According to transition-state theory on HSE06-D3(BJ)//r2SCAN+rVV10, the reaction O-H* + Si(nPr)Cl3 → O-Si(nPr)Cl2* + HCl (Si(nPr)Cl3 = trichloro(propyl)silane) on amorphous Al<sub>2</sub>O<sub>3</sub> surface bearing 7.2 OH groups per nm² (1.11 nm² surface unit cell, gas-phase pressure of 10 Pa) (remark: r2SCAN+rVV10 missed its lab check on sticking probabilities; includes a surface proton's move; one patch of a glass that a learned potential made; other bonds change too; the slab has a lower form) has an Arrhenius parameter E<sub>a</sub> for the rate constant from the adsorbed state at 250 °C of 0.11 eV and a base-10 logarithm of the unimolecular rate constant from the adsorbed state in s⁻¹ at 250 °C of 11.4.

According to transition-state theory on optB88-vdW//r2SCAN+rVV10, the reaction Ru(EtCp)2 → C14H17Ru* + H* (by C-H scission; Ru(EtCp)2 = bis(ethylcyclopentadienyl)ruthenium) at a full inhibitor layer of 1-hexyne (bound by BuCCH → C6H9* + ½ H2; 6.3 per nm²), less one molecule per cell, on clean Ru(0001) surface (1.57 nm² surface unit cell, gas-phase pressure of 10 Pa) (remark: not checked against measurements; with estimated vibrations) has an Arrhenius parameter E<sub>a</sub> for the rate constant from the adsorbed state at 250 °C of 2.54 eV, a base-10 logarithm of the unimolecular rate constant from the adsorbed state in s⁻¹ at 250 °C of -11.6, a base-10 logarithm of the reverse rate coefficient in s⁻¹ at 250 °C of 11.8 and a log10 of the reactive sticking coefficient at 250 °C of -23.1.